Calculated properties

Task: estimate the r2SCAN result for gold-197 Mössbauer spectra of trigonal Au$_{2}$CNTi$_{4}$ (space group P-3m1).
Answer: quadrupolar splitting for Au -3.90 mm/s, electric field gradient (EFG) V$_{zz}$ at gold nuclei -36.7 ×10²¹ V/m² and Au quadrupolar asymmetry parameter η$_{Q}$ 0.00

Q: What does r2SCAN give for the 197Au Mössbauer spectrum of Ba2Sr2Au (space group P4/mmm)?
A: The quadrupolar splitting for Au is 0.96 mm/s, the electric field gradient (EFG) V$_{zz}$ at gold nuclei is 9.00 ×10²¹ V/m² and the Au quadrupolar asymmetry parameter η$_{Q}$ is 0.00.

Task: estimate the r2SCAN result for the 197Au Mössbauer spectrum of MgPd5Au2 (space group I4/mmm).
Answer: quadrupolar splitting for Au 1.42 mm/s, electric field gradient (EFG) V$_{zz}$ at gold nuclei 13.2 ×10²¹ V/m² and Au quadrupolar asymmetry parameter η$_{Q}$ 0.29

Q: What does r2SCAN give for gold-197 Mössbauer spectra of tetragonal AuCa$_{2}$NSr (space group P4/mmm)?
A: The quadrupolar splitting for Au is -1.49 mm/s, the electric field gradient (EFG) V$_{zz}$ at gold nuclei is -14.1 ×10²¹ V/m² and the Au quadrupolar asymmetry parameter η$_{Q}$ is 0.00.

Q: What does r2SCAN+rVV10 give for the 197Au Mössbauer spectrum of Lu5Au2Te2 (space group Cmce)?
A: The quadrupolar splitting for Au is 1.73 mm/s, the electric field gradient (EFG) V$_{zz}$ at gold nuclei is 16.3 ×10²¹ V/m² and the Au quadrupolar asymmetry parameter η$_{Q}$ is 0.08.

Task: estimate the r2SCAN+rVV10 result for gold-197 Mössbauer spectra of orthorhombic AuScTe$_{2}$ (space group Amm2).
Answer: quadrupolar splitting for Au 0.36 mm/s, electric field gradient (EFG) V$_{zz}$ at gold nuclei 3.02 ×10²¹ V/m² and Au quadrupolar asymmetry parameter η$_{Q}$ 0.84

Q: What does r2SCAN give for gold-197 Mössbauer spectra of tetragonal AuCr$_{4}$V$_{5}$ (space group P4/mmm)?
A: The quadrupolar splitting for Au is -1.54 mm/s, the electric field gradient (EFG) V$_{zz}$ at gold nuclei is -14.5 ×10²¹ V/m² and the Au quadrupolar asymmetry parameter η$_{Q}$ is 0.00.

Q: What does r2SCAN give for gold-197 Mössbauer spectra of monoclinic Au$_{2}$CLa$_{6}$Rh (space group P2$_{1}$/c)?
A: The quadrupolar splitting for Au is -1.69 mm/s, the electric field gradient (EFG) V$_{zz}$ at gold nuclei is -14.5 ×10²¹ V/m² and the Au quadrupolar asymmetry parameter η$_{Q}$ is 0.80.

Q: What does r2SCAN+rVV10 give for gold-197 Mössbauer spectra of cubic Au$_{3}$La$_{3}$Sb$_{4}$ (space group I-43d)?
A: The quadrupolar splitting for Au is -0.28 mm/s, the electric field gradient (EFG) V$_{zz}$ at gold nuclei is -2.65 ×10²¹ V/m² and the Au quadrupolar asymmetry parameter η$_{Q}$ is 0.00.

Q: What does r2SCAN+rVV10 give for gold-197 Mössbauer spectra of orthorhombic AuGdSe$_{3}$Sr (space group Cmcm)?
A: The quadrupolar splitting for Au is 1.16 mm/s, the electric field gradient (EFG) V$_{zz}$ at gold nuclei is 9.81 ×10²¹ V/m² and the Au quadrupolar asymmetry parameter η$_{Q}$ is 0.85.

Task: estimate the r2SCAN result for gold-197 Mössbauer spectra of tetragonal Au$_{4}$Mg$_{2}$Rh (space group I4/mmm).
Answer: quadrupolar splitting for Au -3.00 mm/s, electric field gradient (EFG) V$_{zz}$ at gold nuclei -25.9 ×10²¹ V/m² and Au quadrupolar asymmetry parameter η$_{Q}$ 0.76

Task: estimate the r2SCAN+rVV10 result for gold-197 Mössbauer spectra of monoclinic AuF$_{8}$H$_{2}$Rb (space group C2/m).
Answer: quadrupolar splitting for Au 0.31 mm/s, electric field gradient (EFG) V$_{zz}$ at gold nuclei 2.73 ×10²¹ V/m² and Au quadrupolar asymmetry parameter η$_{Q}$ 0.59

Q: What does r2SCAN give for the 197Au Mössbauer spectrum of Ba3Ag3Au2 (space group Cmcm)?
A: The quadrupolar splitting for Au is 2.44 mm/s, the electric field gradient (EFG) V$_{zz}$ at gold nuclei is 22.9 ×10²¹ V/m² and the Au quadrupolar asymmetry parameter η$_{Q}$ is 0.16.

Q: What does r2SCAN give for the 193Ir Mössbauer spectrum of Y3MgRhIr2In2 (space group Amm2)?
A: The quadrupolar splitting for Ir is 3.65 mm/s, the electric field gradient (EFG) V$_{zz}$ at iridium nuclei is 22.4 ×10²¹ V/m² and the Ir quadrupolar asymmetry parameter η$_{Q}$ is 0.58.

Q: What does r2SCAN give for gold-197 Mössbauer spectra of orthorhombic AuB$_{2}$Ti$_{2}$ (space group Cmmm)?
A: The quadrupolar splitting for Au is 1.47 mm/s, the electric field gradient (EFG) V$_{zz}$ at gold nuclei is 13.2 ×10²¹ V/m² and the Au quadrupolar asymmetry parameter η$_{Q}$ is 0.55.

Task: estimate the r2SCAN result for gold-197 Mössbauer spectra of monoclinic AuIn$_{5}$ (space group C2/m).
Answer: quadrupolar splitting for Au -0.70 mm/s, electric field gradient (EFG) V$_{zz}$ at gold nuclei -6.51 ×10²¹ V/m² and Au quadrupolar asymmetry parameter η$_{Q}$ 0.33